Computed values

We ran WC on anatase-type ZrO2 (I4_1/amd) (remark: doubtful: it includes the strain energy of another functional's geometry) and found that its ΔE vs. fluorite phase is 8.41 meV/atom.
When monoclinic HfO2 (P21/c) is calculated with LDA (remark: doubtful: it includes the strain energy of another functional's geometry), the ΔE vs. fluorite phase is -55.10 meV/atom.
We ran PBE on CaF2 (Pmc2_1) (remark: doubtful: it includes the strain energy of another functional's geometry) and found that its ΔE vs. fluorite phase is 184.3 meV/atom.